{"compound": "LiGaPaBr₆", "space_group": "P3̄1c", "method": "r²SCAN+rVV10", "μ0M [T]": 0.041}
{"compound": "MnUF₆·3H₂O", "space_group": "C2/c", "method": "r²SCAN+U", "μ0M [T]": 0.47}
{"compound": "La₃CuGa₂", "space_group": "Pnma", "method": "DFT-r2SCAN", "μ0M [T]": 0.013, "DOS spin polarization at EF [%]": 37}
{"compound": "Ra₄AcMn₃O₁₂", "space_group": "R3̄m", "method": "r²SCAN+U", "μ0M [T]": 0.30, "DOS spin polarization at EF [%]": 91}
{"compound": "Mo₂Mn₂₁C₆", "space_group": "Fm3̄m", "method": "DFT-r2SCAN", "μ0M [T]": 0.57, "DOS spin polarization at EF [%]": 18}
{"compound": "(NH₄)₂CrF₅", "space_group": "Pnma", "method": "r²SCAN+U+rVV10", "μ0M [T]": 0.28}
{"compound": "Y₃Ga₃Al₂", "space_group": "Cmcm", "method": "DFT-r2SCAN", "μ0M [T]": 0.076, "DOS spin polarization at EF [%]": 2}
{"compound": "Cs₂Br₃Cl₆", "space_group": "C2/c", "method": "r²SCAN+rVV10", "μ0M [T]": 0.032}
{"compound": "Ti₆Mn₅Rh", "space_group": "Immm", "method": "DFT-r2SCAN", "μ0M [T]": 0.24, "DOS spin polarization at EF [%]": -73}
{"compound": "Y3RhSi2", "space_group": "Pnma", "method": "DFT-r2SCAN", "μ0M [T]": 0.041, "DOS spin polarization at EF [%]": 40}
{"compound": "YbNi3", "space_group": "R-3m", "method": "DFT-r2SCAN", "μ0M [T]": 0.28, "DOS spin polarization at EF [%]": -73, "experiment": "saturation moment per atom = 0.5 μB"}
{"compound": "Ca₂Co₂B₂P₄O₁₆(OH)₂·4H₂O", "space_group": "P1̄", "method": "r²SCAN+U", "μ0M [T]": 0.17}
{"compound": "BaYb₂O₄", "space_group": "Pnma", "method": "DFT-r2SCAN", "μ0M [T]": 0.22}
{"compound": "C₂₀H₂₆MnN₄O₁₂S₂", "space_group": "P1̄", "method": "r²SCAN+rVV10", "μ0M [T]": 0.10}
{"compound": "KLi3Pa2S6", "space_group": "C2/m", "method": "DFT-r2SCAN", "μ0M [T]": 0.080}
{"compound": "Li₄Ni₃Co₃Sn₂O₁₆", "space_group": "Cm", "method": "r²SCAN+U", "μ0M [T]": 0.13}